We ran r2SCAN+rVV10 on the etch step *Sr + *OH + HF(g) + H2O(g) → *Sr-F + H2O(g) + H2O(g) (HF turning OH into H2O, with H2O as the proton's relay, with its F going to Sr) on hydroxylated tetragonal SrTiO3(001), SrO-ended, with 3.3 OH that bridge two Sr and 3.3 lattice OH per nm² (1.21 nm² cell) (remark: not checked against measurements; a higher saddle may lie on the way; the saddle covers only a later part of the step; the saddle covers only part of the step; the saddle may be that of another motion; the surface is metastable, as it has a lower form) and found that its reverse barrier from the adsorbed products is 0.07 eV.
When the 14 O atoms (those within 4 Å of the defect) at an O vacancy (charge 0; the missing O was bonded to 3 Ga; nearest metals Ga at 1.6 Å, Ga at 1.6 Å, Ga at 2.3 Å, Ga at 3.3 Å and Ga at 3.7 Å) in amorphous Ga-Zn oxide (Ga:Zn = 5:1) is calculated with r2SCAN (remark: not checked against measurements; a learned potential made the glass), the average O 1s XPS binding-energy shift (initial-state approximation, referenced to the same atoms without the defect) is 0.03 eV.
We ran LAK on r2SCAN geometries on a Ga atom (bonded to 4 O; 3.57 Å from the defect) at an O vacancy holding two H (charge +2; as one H on metal and a hydroxyl; the missing O was bonded to 1 Ga and 3 Zn; nearest metals Ga at 1.9 Å, Zn at 1.9 Å, Zn at 2.1 Å, Zn at 2.8 Å and Zn at 3.3 Å) in amorphous Ga-Zn oxide (Ga:Zn = 1:2) (remark: such values missed their lab check; a learned potential made the glass) and found that its ⁷¹Ga quadrupolar coupling constant C_Q is 19.2 MHz.
We ran r2SCAN molecular dynamics on the recoil ejection of Cl from the surface of initially bare monoclinic HfO2(-111), then modified (O replaced by 2 Cl: 0.8 per nm²) (kick along the outward normal to the Cl atom, which has 2 Cl-Hf bonds to the surface and lies 0.20 Å below the highest atom, 1.31 nm² cell at 0 K) (remark: not checked against measurements; the fragment may still share charge with the slab where its flight was stopped) and found that its outward E$_{kin}$ of Cl after escape (estimate for 6.731 eV recoil) is 0.35 eV.
Experiment gives Ta2Be (I4/mcm) a = 6.01, c = 4.89 Å (C16). We ran r2SCAN on Ta$_2$Be (space group I4/mcm, #140) and found that its lattice constant a is 6.0134 Å and its c-axis length is 4.8921 Å.
When B replacing C in 3C-SiC (3C polytype, charge +1, spin 1, about C3v symmetry, nucleus: C with 4 Si at 1.86 to 1.89 Å, 3.17 Å from the atom with the most spin, mean of 3 alike) is calculated with HSE06 (remark: the ground state is unsure), the principal ¹³C hyperfine coupling constant of smallest magnitude is -0.93 MHz, the ¹³C hyperfine tensor eigenvalue with the second-largest absolute value is -1.02 MHz, the ¹³C hyperfine principal value A$_{zz}$ (largest in magnitude) is 4.43 MHz and the core contribution to A$_{iso}$(¹³C) is -1.83 MHz.
We ran r2SCAN+rVV10 on a top Mn atom (originally bonded to 5 Cl) carrying 2 hfac (the surface has 2 Cl fewer) on MnCl$_2$ (10$\bar{1}$4) surface (surface unit cell of 1.58 nm²) and found that its Bader charge of the Mn atom is 1.54 e, its overall QTAIM (Bader) charge of the ligands is -1.67 e, its outward displacement of the Mn atom is 0.41 Å, its minimum bond length of the Mn atom to the surface is 2.52 Å and its number of surface atoms still bonded to the Mn atom is 3.
When an O vacancy in hafnon (HfSiO$_4$) (M$_{tot}$ = 0 μ_B at q = +2, M$_{tot}$ = 1 μ_B at q = +1) is calculated with r2SCAN (remark: one charge is never the lowest (negative U); this method missed its lab check), the trap level E$_t$ − E$_v$ (+2/+1) is 2.63 eV and the trap depth E$_c$ − E$_t$ (+2/+1) is 3.36 eV.
When the reaction cyclo[C(CH2CH3)CH2CHCHCHCH]* → PhEt* + H* on Ru(10-15) (PhEt: ethylbenzene) is calculated with harmonic transition-state theory on r2SCAN+rVV10//rev-vdW-DF2 (remark: the same calculation in rev-vdW-DF2 missed its lab check on barriers), the log10 of the rate constant of the forward reaction in s⁻¹ at 200 °C is 8.6, the log10 of the rate constant of the forward reaction in s⁻¹ at 300 °C is 9.4, the log10 of the rate constant of the forward reaction in s⁻¹ at 400 °C is 10.0 and the log10 of the site-normalized backward rate constant in s⁻¹ at unit coverages, 300 °C is 2.4.
When a C atom (in C2H6N; bonded to 3 H and N; one of 2 alike) of the adsorbed product of the step SiMe3(NMe2) → SiMe3* + NMe2* on clean (110) surface of InP (θ = 0.68 nm⁻²) is calculated with r2SCAN ΔSCF on r2SCAN+rVV10 geometries (remark: its lab check passed, but had no case like this; the product may have lower forms), the C 1s core-level binding energy (CLBE, from the surface's pre-adsorption vacuum level, aligned to one measured peak) is 289.59 eV.
When H$_2$S adsorbed on hydroxylated m-ZrO$_2$($\bar{1}$11), 4.5 bridging OH nm⁻² (molecularly adsorbed at 0.75 per nm²) is calculated with r2SCAN+rVV10 (remark: not checked against measurements; at best metastable, as a reacted form is lower in r2SCAN+rVV10), the binding energy to the surface (negative if bound) is -0.72 eV.
We ran HSE06 on r2SCAN+rVV10 geometries on rs-GaN with 4.17 cation% Zn and 2.08 cation% Ta (zero pressure, one Ga$_{45}$Zn$_2$TaN$_{48}$ SQS) (remark: this method missed its lab check) and found that its calculated band gap (counting any defect levels) is 1.75 eV.
When one CO2 molecule in a-SiO$_2$ (1 OH per 6 Si, Si$_{36}$O$_{75}$H$_6$ supercell) is calculated with transition-state theory on PBE0-D3(BJ) on r2SCAN+rVV10 geometries (remark: not checked against measurements; the glass is a bond-switching model; may hold only below about 10^4 Pa; uncertain by an order of magnitude or more; a real film may be far more permeable; in some cells a lower path may be missing), the dilute-gas permeability at 25 °C (log10 of the value in mol/(m s Pa), median of 5 cells) is -26.3.
When the reaction Si2H6* → SiH3SiH2* + H* on Si-terminated hexagonal MoSi2(10-11) is calculated with harmonic transition-state theory on rev-vdW-DF2 (remark: this method missed its lab check on barriers; the saddle is mainly another motion than the bond's breaking), the log10 of the rate constant of the forward reaction in s⁻¹ at 200 °C is 9.5, the log10 of the rate constant of the forward reaction in s⁻¹ at 300 °C is 10.0, the log10 of the rate constant of the forward reaction in s⁻¹ at 400 °C is 10.2 and the reactive sticking coefficient at 300 °C (log10) is -1.8.
We ran B3LYP-D4/C-PCM on the second saddle point along the reaction coordinate for Si–N cleavage by OH⁻ in water (SiBN modeled as a Si(OH)$_3$-NHBH$_2$ cluster) (3 further explicit waters, etchant at 1 mol/L, associative path; at this point: Si-N breaks and H transfer) and found that its length of the Si–N bond to the leaving group is 2.580 Å and its modulus of the imaginary frequency ω$_i$ is 167 cm⁻¹.
When an In atom (bonded to 5 O; 2.70 Å from the defect) at interstitial H (charge +1; as a hydroxyl; nearest metals Zn at 2.4 Å, Zn at 2.6 Å, Zn at 2.6 Å, In at 2.7 Å and Zn at 2.8 Å) in amorphous In-Zn oxide (In:Zn = 1:2) is calculated with LAK on r2SCAN geometries (remark: such values missed their lab check, which had only other elements; a learned potential made the glass), the C_Q(¹¹⁵In) is -280 MHz.